r²SCAN gives CaSc5Zn6 (Immm) an absorption cross section per unit volume of a small sphere in water from 400 to 700 nm of 18 μm²/μm³ and an absorption cross section per unit volume of a small sphere in water from 700 to 1350 nm of 8.5 μm²/μm³.
r²SCAN gives MgPt8In2 (Immm) an absorption cross section per unit volume of a small sphere in water from 400 to 700 nm of 16 μm²/μm³ and an absorption cross section per unit volume of a small sphere in water from 700 to 1350 nm of 4.0 μm²/μm³.
r²SCAN predicts that Zr3NiIrAuZn3 (P-6) has an absorption cross section per unit volume of a small sphere in water from 400 to 700 nm of 14 μm²/μm³ and an absorption cross section per unit volume of a small sphere in water from 700 to 1350 nm of 5.4 μm²/μm³.
r²SCAN predicts that Ti2Ru (Cmcm) has an absorption cross section per unit volume of a small sphere in water from 400 to 700 nm of 8.9 μm²/μm³ and an absorption cross section per unit volume of a small sphere in water from 700 to 1350 nm of 3.8 μm²/μm³.
r²SCAN gives Mg10ZnIn6 (P-31m) an absorption cross section per unit volume of a small sphere in water from 400 to 700 nm of 7.4 μm²/μm³ and an absorption cross section per unit volume of a small sphere in water from 700 to 1350 nm of 1.9 μm²/μm³.
r²SCAN gives Ca2Pt2ZnIn3 (Cm) an absorption cross section per unit volume of a small sphere in water from 400 to 700 nm of 19 μm²/μm³ and an absorption cross section per unit volume of a small sphere in water from 700 to 1350 nm of 5.7 μm²/μm³.
r²SCAN predicts that CuIn4 (P4/mmm) has an absorption cross section per unit volume of a small sphere in water from 400 to 700 nm of 6.5 μm²/μm³ and an absorption cross section per unit volume of a small sphere in water from 700 to 1350 nm of 2.1 μm²/μm³.
r2SCAN+rVV10 gives CoPt2Se6 (C2/m) an absorption cross section per unit volume of a small sphere in water from 400 to 700 nm of 12 μm²/μm³ and an absorption cross section per unit volume of a small sphere in water from 700 to 1350 nm of 4.5 μm²/μm³.
r²SCAN predicts that Pt6Cu5Al (Cmmm) has an absorption cross section per unit volume of a small sphere in water from 400 to 700 nm of 17 μm²/μm³ and an absorption cross section per unit volume of a small sphere in water from 700 to 1350 nm of 4.8 μm²/μm³.
r²SCAN gives Ba3Pt3Ga8 (Immm) an absorption cross section per unit volume of a small sphere in water from 400 to 700 nm of 16 μm²/μm³ and an absorption cross section per unit volume of a small sphere in water from 700 to 1350 nm of 5.4 μm²/μm³.
r²SCAN predicts that CaCu2In2 (C2/m) has an absorption cross section per unit volume of a small sphere in water from 400 to 700 nm of 23 μm²/μm³ and an absorption cross section per unit volume of a small sphere in water from 700 to 1350 nm of 4.6 μm²/μm³.
r²SCAN predicts that VMoPt2 (P4/mmm) has an absorption cross section per unit volume of a small sphere in water from 400 to 700 nm of 8.4 μm²/μm³ and an absorption cross section per unit volume of a small sphere in water from 700 to 1350 nm of 3.2 μm²/μm³.
r²SCAN predicts that Ba2AgZn4Ga3 (P-4m2) has an absorption cross section per unit volume of a small sphere in water from 400 to 700 nm of 18 μm²/μm³ and an absorption cross section per unit volume of a small sphere in water from 700 to 1350 nm of 5.6 μm²/μm³.
r²SCAN predicts that Y4GaAsSe2 (P2/m) has an absorption cross section per unit volume of a small sphere in water from 400 to 700 nm of 17 μm²/μm³ and an absorption cross section per unit volume of a small sphere in water from 700 to 1350 nm of 9.7 μm²/μm³.
r²SCAN predicts that TiNiCuGa (F-43m) has an absorption cross section per unit volume of a small sphere in water from 400 to 700 nm of 11 μm²/μm³ and an absorption cross section per unit volume of a small sphere in water from 700 to 1350 nm of 5.7 μm²/μm³.
r²SCAN predicts that Pd8PtGe2 (C2/m) has an absorption cross section per unit volume of a small sphere in water from 400 to 700 nm of 18 μm²/μm³ and an absorption cross section per unit volume of a small sphere in water from 700 to 1350 nm of 4.2 μm²/μm³.
r²SCAN gives SrNiSn2 (R-3m) an absorption cross section per unit volume of a small sphere in water from 400 to 700 nm of 17 μm²/μm³ and an absorption cross section per unit volume of a small sphere in water from 700 to 1350 nm of 8.9 μm²/μm³.
r2SCAN+rVV10 predicts that Ag2Au3S3 (C2) has an absorption cross section per unit volume of a small sphere in water from 400 to 700 nm of 6.3 μm²/μm³ and an absorption cross section per unit volume of a small sphere in water from 700 to 1350 nm of 6.3 μm²/μm³.
r²SCAN gives Sr2PtGe2 (C2/m) an absorption cross section per unit volume of a small sphere in water from 400 to 700 nm of 19 μm²/μm³ and an absorption cross section per unit volume of a small sphere in water from 700 to 1350 nm of 8.6 μm²/μm³.
r²SCAN gives RhBi (Pnma) an absorption cross section per unit volume of a small sphere in water from 400 to 700 nm of 13 μm²/μm³ and an absorption cross section per unit volume of a small sphere in water from 700 to 1350 nm of 4.2 μm²/μm³.
r²SCAN predicts that Sc4PTe3 (Cmmm) has an absorption cross section per unit volume of a small sphere in water from 400 to 700 nm of 14 μm²/μm³ and an absorption cross section per unit volume of a small sphere in water from 700 to 1350 nm of 10 μm²/μm³.
r²SCAN gives UCu4Au (F-43m) an absorption cross section per unit volume of a small sphere in water from 400 to 700 nm of 12 μm²/μm³ and an absorption cross section per unit volume of a small sphere in water from 700 to 1350 nm of 7.1 μm²/μm³.
r²SCAN predicts that HfPt6Zn (P4/mmm) has an absorption cross section per unit volume of a small sphere in water from 400 to 700 nm of 8.7 μm²/μm³ and an absorption cross section per unit volume of a small sphere in water from 700 to 1350 nm of 4.1 μm²/μm³.
r2SCAN+rVV10 predicts that Te3Se (C2/m) has an absorption cross section per unit volume of a small sphere in water from 400 to 700 nm of 3.7 μm²/μm³ and an absorption cross section per unit volume of a small sphere in water from 700 to 1350 nm of 0.99 μm²/μm³.